{"formula": "monoclinic Mg2N6Si3Zn", "sg": "Cm", "xc": "PBE+D3(BJ)", "ρ_calc [g/cm3]": 3.663, "average nearest-neighbor distance [Å]": 1.780, "lattice parameter along the a axis [Å]": 5.298, "b-axis lattice constant [Å]": 9.174, "cell length c [Å]": 5.554, "conventional-cell β [deg]": 108.6}
{"formula": "monoclinic F2HNa3", "sg": "C2/m", "case": "(100) face, 10.0 Å film", "xc": "DFT (PBE)", "calculated energy gap [eV]": 3.5}
{"formula": "MgInAlO4", "sg": "R3m", "case": "Si substituting for Al, 1 in 4", "xc": "DFT (PBEsol)", "substitution energy E_sub [eV]": 2.4}
{"formula": "triclinic C4Hf3Ti", "sg": "P-1", "case": "Nb substituting for Hf (Nb_Hf) (site 2 of 2), 1 in 12", "xc": "DFT (PBEsol)", "density of states within about 0.4 eV of the Fermi energy [states/eV per atom]": 0.168}
{"formula": "cubic AgCl6MoRb2", "sg": "Fm-3m", "case": "S substituting for Cl (S_Cl), 1 in 18", "xc": "DFT (PBEsol)", "substitution energy E_sub [eV]": 1.2}
{"formula": "tetragonal CsF4H2K", "sg": "I422", "xc": "PBE+D3(BJ)", "alloy formation enthalpy from the I4/mcm parent compounds CsHF2 and KHF2 [meV/atom]": 28.30}
{"formula": "monoclinic strontium zinc tungstate", "case": "(010) face, 5.7 Å film", "xc": "DFT (PBEsol)", "conduction band minimum below the vacuum level [eV]": 1.9}
{"formula": "CuAu-ordered GaInSb2", "sg": "P-4m2", "case": "neutral In-on-Ga antisite defect (In_Ga), 32-atom cell, from the pure elements", "xc": "DFT (PBE)", "remark": "doubtful", "defect formation energy [eV]": 0.1}
{"formula": "NiAs-type CrSb", "sg": "P63/mmc", "case": "(10-10) surface, 6.7 Å film", "xc": "AM05", "magnetization M [μB per atom]": 1.4}
{"formula": "CsCl-type LaHg", "sg": "Pm-3m", "case": "(110) surface, 13.8 Å film", "xc": "DFT (PBEsol)", "density of states within about 0.2 eV of the Fermi energy [states/eV per atom]": 1.340}
{"formula": "orthorhombic MgO3Zn2", "sg": "Pmm2", "case": "N substituting for O (N_O) (site 4 of 4), 1 in 24", "xc": "revPBE+D3(BJ)", "remark": "doubtful: it includes the strain energy of another functional's geometry", "substitution energy E_sub [eV]": 5.0}
{"formula": "zinc-blende HgSe", "sg": "F-43m", "case": "(110) surface, 8.7 Å film", "xc": "DFT (r2SCAN)", "specific surface energy [J m-2]": 0.2}
{"formula": "hexagonal LiMgP", "sg": "P-62m", "case": "(10-10) face, 22.7 Å film", "xc": "PET-OMat-S+D3(BJ) (machine-learned potential)", "specific surface energy [J m-2]": 1.3}
{"formula": "monoclinic Al3Ge2Mo3Si", "sg": "C2", "xc": "DFT (PBE)", "density of states within about 0.4 eV of the Fermi energy [states/eV per atom]": 0.473, "alloy formation enthalpy from the P3212 parent compounds MoAlGe and MoAlSi [meV/atom]": 3.555}
{"formula": "1T-platinum diselenide", "case": "two-dimensional crystal, 3 layers", "xc": "DFT (LDA)", "remark": "doubtful", "density of states within about 0.2 eV of the Fermi energy [states/eV per atom]": 0.190}
{"formula": "wurtzite AlN", "sg": "P63mc", "case": "neutral N vacancy, under -0.5% of biaxial strain in the (0001) plane, 36-atom cell", "xc": "DFT (PBEsol)", "total spin moment per cell [μB]": 0.999, "largest on-site spin moment [μB]": 0.075}
{"formula": "cubic Li8SSe3", "sg": "Pm-3m", "xc": "PBE+D3(BJ)", "effective mass of electrons [mₑ]": 0.31}
{"formula": "orthorhombic PdSSe", "sg": "Pca21", "case": "neutral Pd vacancy (V_Pd), 24-atom cell", "xc": "rev-vdW-DF2", "mean outward relaxation of the nearest neighbours around the defect [Å]": 0.050, "largest atomic shift in the host crystal [Å]": 0.216}
{"formula": "ilmenite-type lithium tantalate", "case": "(11-20) face, 7.9 Å film", "xc": "AM05", "IP [eV]": 6.9}
{"formula": "trigonal FeNiPt", "sg": "P3m1", "case": "(11-20) face, 6.6 Å film", "xc": "DFT (PBEsol)", "magnetization M [μB per atom]": 1.3}
{"formula": "rhombohedral C5Ta4Zr", "sg": "R-3m", "case": "neutral Zr vacancy (V_Zr), 40-atom cell, from the pure elements", "xc": "DFT (r2SCAN)", "defect formation energy [eV]": 5.9}
{"formula": "orthorhombic O5TaV", "sg": "Pnma", "case": "neutral H interstitial (H_i), 28-atom cell", "xc": "DFT (r2SCAN)", "total spin moment per cell [μB]": 1, "largest on-site spin moment [μB]": 0.374}
{"formula": "rocksalt nickel monoxide", "xc": "DFT (PBEsol)", "remark": "doubtful", "lattice parameter along the a axis [Å]": 4.094, "measured": "a = 4.176 Å (rock-salt, cubic phase, stated for above the Neel temperature)"}
{"formula": "monoclinic LuNbO8TaY", "sg": "P2", "xc": "DFT (r2SCAN)", "effective mass of electrons [mₑ]": 3.86}